Calculated properties

Calculations on LaYRu2Ge2Si4 [Amm2] with GAM yield an E_form of -0.53 eV atom⁻¹. Calculations on CsGaS2 [C2] with DFT-PBEsol yield an E_form of -1.08 eV atom⁻¹. Calculations on MoNi3 [Pm-3n] with MS1 yield an E_form of 0.00 eV atom⁻¹. With MACE-MPA-0 (machine-learned potential), we obtain for TiNi5Al4 [P4/mmm] an E_form of -0.60 eV atom⁻¹. With r2SCAN+SOC, we obtain for PdSnSb2 [Cmmm] an E_form of -0.12 eV atom⁻¹. Calculations on Li5VO5 [C2/m] with DFT-HSE06 yield an E_form of -2.17 eV atom⁻¹. With DFT-PBEsol, we obtain for CdZn3SeS2Te [Cm] an E_form of -0.57 eV atom⁻¹. Calculations on Sn7Pb [P-43m] with PBEsol+D3(BJ) (remark: doubtful: it includes the strain energy of another functional's geometry) yield an E_form of 0.07 eV atom⁻¹. With AM05, we obtain for SrLiAuGeS2Se2 [P1] an E_form of -0.90 eV atom⁻¹. With DFT-PBEsol, we obtain for LaHf2Zn [P4/mmm] an E_form of 0.04 eV atom⁻¹. With DFT-HSE06, we obtain for TaRhAgCu [F-43m] an E_form of 0.07 eV atom⁻¹. With DFT-HSE06, we obtain for Ga2Al4Sb3As3 [Pmm2] (remark: doubtful: it includes the strain energy of another functional's geometry) an E_form of -0.38 eV atom⁻¹. Calculations on SrLa2YRu [P4/mmm] with DFT-HSE06 (remark: doubtful: it includes the strain energy of another functional's geometry) yield an E_form of -0.19 eV atom⁻¹. Calculations on Nb2AuC [R3m] with DFT-r2SCAN yield an E_form of -0.47 eV atom⁻¹. Calculations on CdGa4Bi4Se [R3m] with DFT (LDA) (remark: doubtful: it includes the strain energy of another functional's geometry) yield an E_form of -0.04 eV atom⁻¹. Calculations on SrRu2O6 [P-31m] with DFT-HSE06 yield an E_form of -1.33 eV atom⁻¹. Calculations on AgNa2BiBr6 [R3] with PBEsol+D3(BJ) (remark: doubtful: it includes the strain energy of another functional's geometry) yield an E_form of -1.18 eV atom⁻¹. With rMS-RPBEl, we obtain for Co2AlSi2 [P-3m1] an E_form of -0.50 eV atom⁻¹. Calculations on BeNa2SnS4 [I-4] with PET-OMat-S (machine-learned potential) yield an E_form of -0.90 eV atom⁻¹. Calculations on Cu2Ni2AgAuIn4 [Cm] with SCAN+rVV10 (remark: doubtful: it includes the strain energy of another functional's geometry) yield an E_form of -0.13 eV atom⁻¹. Calculations on TaZnGaAl [I-4m2] with DFT-PBEsol yield an E_form of -0.16 eV atom⁻¹. Calculations on LaHfPt2Ge2 [P-3m1] with DFT-PBEsol yield an E_form of -1.03 eV atom⁻¹. Calculations on PdCuSc2 [Fm-3m] with DFT-r2SCAN yield an E_form of -0.60 eV atom⁻¹. Calculations on Zr3IrRhNiAl3 [P-6] with SOGGA yield an E_form of -0.81 eV atom⁻¹. Calculations on Sc2NiZn [P4/mmm] with DFT-HSE06 yield an E_form of -0.46 eV atom⁻¹. With rev-vdW-DF2, we obtain for V2Ru3In [P4/mmm] an E_form of -0.22 eV atom⁻¹. With r2SCAN+rVV10, we obtain for W2SiP [P4mm] an E_form of -0.27 eV atom⁻¹. With DFT-r2SCAN, we obtain for RhIn2 [Fm-3m] an E_form of -0.40 eV atom⁻¹. With DFT-HSE06, we obtain for AgSn2Sb [R3m] an E_form of 0.16 eV atom⁻¹. With optB86b-vdW, we obtain for KLiZnTe2 [P3m1] an E_form of -0.83 eV atom⁻¹. Calculations on TiWCu [P4/nmm] with PET-MAD-S 1.6 (machine-learned potential) yield an E_form of -0.13 eV atom⁻¹. Calculations on Na2RuCl6 [R-3] with DFT-PBEsol (remark: doubtful: it includes the strain energy of another functional's geometry) yield an E_form of -1.13 eV atom⁻¹.